First-principles data

Q: What does DFT (LDA) give for $\mathrm{Ca_{Zn}}$ in chalcopyrite SnZnAs$_2$ (substituted fraction x = 1/8)?
A: The calculated energy of the lowest unoccupied state relative to the highest occupied state is 0.059 eV.

Task: estimate the SevenNet-l3i5 (machine-learned potential) result for $\mathrm{F_{N}}$ (site 1 of 2) in Zr$_3$CN$_2$ in No. 187 (substituted fraction x = 1/12).
Answer: substitution energy E$_{sub}$ -1.07 eV

Task: estimate the DFT-r2SCAN result for the (110) surface of Co2P2O7 in C2/m (10.0 Å film).
Answer: largest atomic spin magnetic moment 2.683 Bohr magnetons

Q: What does DFT (LDA) give for $\mathrm{Al_{Co}}$ in L12 Co$_3$Ta (substituted fraction x = 1/24)?
A: The density of states N(E) averaged over approximately E$_F$ ± 0.4 eV is 1.050 states/eV per atom.

Task: estimate the DFT-HSE06 result for Bi$_2$La$_3$S in No. 164.
Answer: density of states N(E) averaged over approximately E$_F$ ± 0.4 eV 0.293 states/eV per atom

Q: What does DFT-PBEsol give for the (010) facet of Cu$_2$SiSeTe$_2$ in No. 36 (d$_{slab}$ = 3.5 Å)?
A: The calculated lowest direct bandgap is 1.195 eV.

Q: What does PET-OMat-S (machine-learned potential) give for $\mathrm{V_{Se}}$[0] in Sr$_3$SSe$_2$ in No. 71 (30-atom supercell, elemental reference states)?
A: The defect formation energy is 4.59 eV.

Task: estimate the SCAN result for Ti$_2$LaO$_6$ in No. 121.
Answer: density of states N(E) averaged over approximately E$_F$ ± 0.4 eV 0.498 states/eV per atom

Task: estimate the DFT-HSE06 result for a neutral Te vacancy (site 1 of 4) in In4GaTe4Se in Imm2 (30-atom cell).
Answer: density of states N(E) averaged over approximately E$_F$ ± 0.4 eV 0.330 states/eV per atom

Q: What does DFT-PBEsol give for the (11$\bar{2}$0) facet of InCa$_3$O in No. 194 (d$_{slab}$ = 6.8 Å)?
A: The vacuum work function is 3.25 eV.

Task: estimate the DFT-r2SCAN result for the (100) facet of CuNiLaSi$_2$ in No. 119 (d$_{slab}$ = 4.1 Å) (remark: doubtful).
Answer: density of states N(E) averaged over approximately E$_F$ ± 0.2 eV 0.589 states/eV per atom

Q: What does DFT-r2SCAN give for $\mathrm{C_{S}}$ in CuY$_6$Se$_3$S$_2$ in No. 12 (substituted fraction x = 1/8)?
A: The density of states N(E) averaged over approximately E$_F$ ± 0.4 eV is 0.401 states/eV per atom.